Computed values

Si3N4 (amorphous, surface NH2: 4.3 nm⁻², surface NH: 4.3 nm⁻²), etch step (*N)3Si(NH2) + HF(g) + H2O(g) → (*N)2SiF(NH2) + *NH + H2O(g) (HF breaking the Si-N back bond, with H2O as the proton's relay), scission of the 1.77 Å bond at the Si with starting Si-N bonds of 1.72, 1.75, 1.77 and 1.77 Å, in-plane cell area 1.16 nm² by HSE06-D3(BJ)//r2SCAN+rVV10 with a ωB97M-V cluster correction (remark: r2SCAN+rVV10 missed its lab check on barriers; a lower path may exist; its edge-sharing tetrahedra may be unusually reactive; one patch of a glass that a learned potential made; one site of one small amorphous model; the surface is metastable, as it has a lower form) -> activation energy from the adsorbed state 1.64 eV, transition-state energy minus the sum of the isolated reactant energies 0.43 eV, ΔE‡_rev (adsorbed products → TS) 2.00 eV
Si(110) surface with each topmost Si atom capped by one hydrogen atom, PCl3 adsorbed, cell footprint 1.25 nm² by transition-state theory on HSE06-D3(BJ)//r2SCAN+rVV10 (remark: not checked against measurements) -> log10 of the rate coefficient for molecular desorption in s⁻¹ at 150 °C 12.2, log10 of the rate coefficient for molecular desorption in s⁻¹ at 250 °C 12.9
the gas-phase dissociative ionization e⁻ + CF2BrI → CF2I⁺ + Br + 2 e⁻ by ωB97M-V//ωB97X-D3(BJ) -> thermochemical threshold E_th(0 K) 10.68 eV
(0001) surface of α-quartz (SiO2) with 9.7 geminal silanol groups per nm², N atom (in C8H25N4Zr; bonded to H, 2 C and Zr; donating an H bond to O) of reacted Zr(NMe2)4 (turned into C8H25N4Zr (with H from the slab, on O)), adsorption density 0.70 nm⁻² by PBEsol ΔSCF on r2SCAN+rVV10 geometries (remark: not checked against measurements; other products may be lower) -> ΔBE(N 1s) relative to N bound to 2 C and Zr in Zr(NMe2)4(g) 2.20 eV
crystalline InGaZnO4 (R3m) containing 7.7×10²⁰ cm⁻³ of substitutional Sn on 6.25% of the In positions, crystal with separate Ga and Zn layers, neutral dopants in a periodic supercell, undoped r2SCAN lattice parameters, without SOC by r²SCAN (remark: not checked against measurements) -> scattering potential of the dopant for conduction electrons (product of cell volume and r.m.s. matrix element, wave vector change 0.60 Å⁻¹, 1.09 eV from the band edge) 46 eV Å³
the reaction CHCOH* → CCOH* + H* on Ru(10-11) by harmonic transition-state theory on RPBE//rev-vdW-DF2 -> log₁₀ of the forward rate constant k_f (s⁻¹) at 200 °C 7.0, log₁₀ of the forward rate constant k_f (s⁻¹) at 300 °C 8.2, log₁₀ of the forward rate constant k_f (s⁻¹) at 400 °C 8.9, log10 k_b (s⁻¹ per site, unit coverages) at 300 °C 6.0, log10 of the reactive sticking coefficient at 300 °C 0.0
bare Cu(111), C atom (in C3H9GeO3; bonded to 3 H and O; one of 3 alike) of reacted Ge(OMe)4 (split into C3H9GeO3 (on Cu) and CH3O (on Cu)), coverage 1.14 per nm² by RPBE ΔSCF on r2SCAN+rVV10 geometries (remark: its lab check passed, but had no case like this; other products may be lower; the hole is probably overscreened in this small cell; a charge-transfer final state, so the main line may lie higher) -> C 1s core-level binding energy relative to E_F (calibrated against one experimental peak) 286.49 eV
second transition state in the aqueous cleavage of the Si-N bond of Si(NH2)3-NHSiH3 (a cluster model of silicon nitride) by water (helped by ethylenediamine), 3 further explicit waters, etchant at 1 mol/L, associative path; at this point: H transfer by B3LYP-D4/C-PCM -> Si(central)–N(leaving) bond length 1.761 angstrom, imaginary-mode frequency ν_i (magnitude) 858 cm-1
a-InZnO (In:Zn = 1:2), Zn atom (neighbours O at 1.98, 2.02, 2.03 and 2.26 Å; H at 1.71 Å; nearest metal Zn at 3.05 Å; 1.71 Å from the defect) at an O vacancy holding two H (charge +1; as two H on metals; the missing O was bonded to 1 In and 3 Zn; nearest metals Zn at 1.7 Å, In at 1.9 Å, Zn at 2.2 Å, Zn at 2.7 Å and In at 3.2 Å) by LAK on r2SCAN geometries (remark: a learned potential made the glass; this form is never the stable one in HSE06) -> site-projected s spin magnetisation (PAW sphere) -0.003 electrons, n_p↑ − n_p↓ within the atomic PAW sphere 0.003 electrons, d-orbital spin population in the atom's PAW sphere 0.041 electrons
a-InGaZnO4 (low density, 5.24 g/cc), O atom (bonded to 1 In, 1 Ga and 2 Zn; 2.67 Å from the defect) at interstitial H (charge +1; as a hydroxyl; nearest metals Ga at 2.4 Å, Zn at 2.4 Å, In at 3.1 Å, Ga at 3.3 Å and Ga at 3.3 Å) by LAK on r2SCAN geometries (remark: such values missed their lab check; a learned potential made the glass) -> ¹⁷O quadrupolar coupling constant C_Q 2.70 MHz
Ti:Hf0.5Zr0.5O2 in the non-polar Pbcn phase, 25% Ti on cation sites, 0 GPa, Hf12Zr12Ti8O64 quasirandom supercell, single configuration by PBEsol (remark: not checked against measurements) -> relative energy (polar Pca2_1 phase = 0) 5.6 meV per formula unit
H_i in a-In-Ga-Zn-O (In:Ga:Zn = 3:1:1), mean over samples by DD-PBE0 + transition-state theory with r2SCAN prefactors (remark: a learned potential made the glass; the activation energy is too high, to judge by measurements) -> Arrhenius activation energy of the defect diffusivity (q = +1, 100–400 °C) 1.28 eV
SiI2 on (131)-oriented C54 TiSi2 with a mixed Si/Ti terminating layer (crystal axes chosen so that a < b < c) by rev-vdW-DF2 (remark: this method missed its lab check on binding energies; some starts fell apart, so it may be short-lived) -> adsorption free energy in the harmonic approximation at 200 °C and 10 Pa -1.73 eV, adsorption free energy in the harmonic approximation at 300 °C and 10 Pa -1.46 eV, adsorption free energy in the harmonic approximation at 400 °C and 10 Pa -1.19 eV
dissociative ionization of gaseous CHCl2I into CCl2I + H⁺ + 2 e⁻ by electron impact by B2GP-PLYP-D3(BJ)//ωB97X-D3(BJ) (remark: this method's mean absolute error is over its lab check's limit) -> thermochemical threshold E_th(0 K) 17.40 eV
the aqueous cleavage of the Si-Ge bond of Si(OSiH3)3-GeH3 (a cluster model of SiGe under its native oxide) by OH⁻, 3 further explicit waters, etchant at 1 mol/L, associative path by PBE0-D3(BJ)/SMD//B3LYP-D4 (remark: this method missed its lab check; ωB97M-V's barriers for Ge and SiGe are far above those from measured etch rates) -> largest free energy barrier at 25 °C measured from the reactants or any preceding minimum 51.3 kJ mol⁻¹, log10 of the Eyring rate constant per bond (s⁻¹) at 25 °C and 1 M etchant 3.8
F_i in a-In-Ga-Zn-O (In:Ga:Zn = 1:3:2), site where it relaxes to a fluoride ion in the -1 charge state, F coordinated to Ga (1.87 Å) and Zn (2.27 Å), Fermi level at the CBM, relative to ½F2 by HISS (remark: a learned potential made the glass; not checked against measurements; one site in one model) -> formation energy at charge -1 -3.88 eV
the gas-phase dissociative ionization e⁻ + RuOBr3 → RuBr3⁺ + O + 2 e⁻ by r2SCAN-D4//ωB97X-D3(BJ) (remark: not checked against measurements; a ground state's spin is unsure) -> thermochemical threshold E_th(0 K) 13.44 eV
monoclinic HfO2, (Al_{Hf} + N_{O}) complex, charge +1, spin 1/2, on the O site with 3 Hf at a mean 2.08 Å, about C1 symmetry, nucleus: O with 1 Al at 1.87 Å and 2 Hf at 2.07 to 2.10 Å, 2.47 Å from the atom with the most spin by PBEsol on HSE06 geometries (remark: this charge is never the stable one) -> ¹⁷O A_iso -18.9 MHz, anisotropic ¹⁷O hyperfine coupling constant b (A∥ = a + 2b) -6.01 MHz, C_Q(¹⁷O) -1.51 MHz, N↑ − N↓ in the atom's Voronoi cell 0.039 electrons
gaseous TiCpH3, name: (cyclopentadienyl)trihydridotitanium by B2GP-PLYP-D3(BJ)//ωB97X-D3(BJ) (remark: not checked against measurements) -> ionisation energy (vertical) 9.82 eV, adiabatic ionization potential with rearrangement of the cation 6.78 eV, vertical electron affinity 0.53 eV, AEA 0.99 eV, anion VDE 1.23 eV
interstitial H at the RuAl(110)/Ta-terminated WC-type TaN(0001) interface, most stable site, solute coverage 1 atom per 1.51 nm², 6:10 coincidence cell, 24.7° rotation, TaN strained 1.6% and -0.5% by r²SCAN (remark: an idealized interface, with no sites tried inside the TaN) -> shortest H-Ru distance from the solute 1.86 angstrom, shortest H-Ta distance from the solute 1.94 angstrom, shortest H-Al distance from the solute 2.53 angstrom, net atomic charge of the H solute (Bader) -0.60 e, V_Vor(H solute) 9.4 Å³
polar orthorhombic (Pca21) HfO2 with In on 12.5% of the cation sites and compensating vacancies on 3.12% of the O sites, 0 GPa, Hf28In4O62 quasirandom supercell, single configuration by HSE06 (remark: not checked against measurements) -> theoretical VBM–CBM gap (counting any defect levels) 5.00 eV
the reaction CCHCHCHCHC* → CCHCHCHCC* + H* on Ir(111) by harmonic transition-state theory on rev-vdW-DF2 (remark: this method missed its lab check on barriers) -> log₁₀ of the forward rate constant k_f (s⁻¹) at 200 °C -1.3, log₁₀ of the forward rate constant k_f (s⁻¹) at 300 °C 1.4, log₁₀ of the forward rate constant k_f (s⁻¹) at 400 °C 3.4, log10 k_b (s⁻¹ per site, unit coverages) at 300 °C 3.5
CH3NH2 on the Co/Si-terminated (110) surface of CoSi2 by optB88-vdW//rev-vdW-DF2 (remark: the same calculation in rev-vdW-DF2 missed its lab check on binding energies) -> adsorption free energy in the harmonic approximation at 200 °C and 10 Pa 0.04 eV, adsorption free energy in the harmonic approximation at 300 °C and 10 Pa 0.29 eV, adsorption free energy in the harmonic approximation at 400 °C and 10 Pa 0.53 eV
Ga1 N1, (Sn_{Ga} + Vac_{Ga}) complex, total magnetic moment 2 μB for q = 0 and 1 μB for q = -1 by HISS -> mass-weighted displacement ΔQ between charge states 0 and -1 1.76 amu^½ Å, ΔR_max between charge states 0 and -1 0.11 angstrom